MgCdZnS3 (magnesium cadmium zinc sulfide) (Cm), neutral V_{Mg} center, 36-atom cell
functional: r²SCAN
net spin moment of the cell: 2 μB
largest spin moment on one atom: 0.316 μB

orthorhombic CuGeO3, Cd_{Ge} center, 1 in 6
functional: rVV10
remark: not the ground state
net spin moment of the cell: 4 μB
largest spin moment on one atom: 0.586 μB

Tl2MoO4 (thallium molybdenum oxide) (C2), Pb_{Tl} center (6-fold site), 1 in 8
functional: rev-vdW-DF2
net spin moment of the cell: 0.998 μB
largest spin moment on one atom: 0.171 μB

pyrite-type ZnO2, Ir_{Zn} center, 1 in 8
functional: AM05
net spin moment of the cell: 0.996 μB
largest spin moment on one atom: 0.074 μB

wolframite-type InTaO4, Nb_{In} center, 1 in 4
functional: HLE17
net spin moment of the cell: 2.001 μB
largest spin moment on one atom: 1.468 μB

rhombohedral perovskite LaAlO3, Pb_{Al} center, 25% Pb
functional: r²SCAN
net spin moment of the cell: 1 μB
largest spin moment on one atom: 0.218 μB

In4P2AsSb (Pmm2), Ge_{P} center (site 3 of 3), 1 in 8
functional: r²SCAN+D3(BJ)-ATM
remark: doubtful
net spin moment of the cell: 0.491 μB
largest spin moment on one atom: 0.089 μB

HfVMn4 (F-43m), Ta substituting for Hf, 1 in 4
functional: LDA
remark: doubtful
net spin moment of the cell: 0.027 μB
largest spin moment on one atom: 0.002 μB

cation-ordered rock-salt Li3NbO4, P_{O} center (next to 5 Li and 1 Nb), 1 in 16
functional: BLYP
net spin moment of the cell: 1 μB
largest spin moment on one atom: 0.595 μB

K2SrSnBr6 (potassium strontium tin bromide) (R3), Te_{Br} center (site 2 of 2), 16.7% Te
functional: GGA-PBEsol
remark: doubtful
net spin moment of the cell: 0.500 μB
largest spin moment on one atom: 0.236 μB

Ga5AlAsSb5 (P3m1), neutral V_{Ga} center (site 2 of 5), 36-atom cell
functional: LDA
remark: doubtful
net spin moment of the cell: 0.286 μB
largest spin moment on one atom: 0.025 μB

wurtz-stannite MgCu2SiSe4, Pd_{Cu} center, 1 in 8
functional: GGA-PBEsol
net spin moment of the cell: 0.923 μB
largest spin moment on one atom: 0.290 μB